DFT results

Compound & Space group & Method & Remark & Pugh's ratio B/G & Speed of longitudinal sound waves [km/s] & v$_t$ [km/s] & Debye-averaged speed of sound [km/s] & T$_{Debye}$ [K] & Minimum lattice thermal conductivity [W/(m K)] \\
\hline
tetragonal ZrCo$_4$P$_2$ & P4$_2$/mnm & r²SCAN & metallic, and in good metals electrons carry most of the heat & 1.85 & 6.72 & 3.76 & 4.19 & 545 & 1.5 \\